DFT results

CuInSSe in No. 160, uniaxially strained by +1% along [11-20]
functional: DFT (PBE)
cell volume per atom: 23.6 Å^3/atom

HfSiO4 in No. 3
functional: r2SCAN meta-GGA
Hf-site bond length averaged over the 4 nearest neighbours: 1.928 Å

Cu6SeS5 in No. 8, under biaxial strain of -1.6% in the (010) plane
functional: PET-OMat-S (machine-learned potential)
elastic strain energy: 3.359 meV atom⁻¹
mean biaxial stress (tension positive): -1.946 GPa

ordered Sn0.25Ge0.75Te in No. 12
functional: r2SCAN meta-GGA
a-axis length: 14.23 Å
length of lattice vector b: 4.294 Å
c: 7.458 Å
density: 6.272 g/cm3
mean nearest-neighbor separation: 2.976 Å
angle between the a and c axes of the conventional cell: 100.2 °